First-principles data

Crystal, Symmetry, Theory, States at the Fermi level [per eV per atom]
PdCuZnIn, F4̄3m, r2SCAN, 0.26
Sc₃SeS₂, Immm, r2SCAN, 0.53
ScCo₆Si₆, P6/mmm, r2SCAN, 0.29
Ba₃Pd₃Zn, Cmcm, r2SCAN, 0.54
Ti2CrIr2AgAl2, P-4m2, r2SCAN, 0.43
CaCoRuB₂, I4̄m2, r2SCAN, 0.53
YZr2Cu, Immm, r2SCAN, 0.88
Hf₂ZrMn, Cmcm, r2SCAN, 0.69
VCoAl, Cmcm, r2SCAN, 0.43
La6CoZn2, P-62m, r2SCAN, 1.15
Y₃Pd₃In₂Sn, Amm2, r2SCAN, 0.52
IrPtB, P2₁/m, r2SCAN, 0.40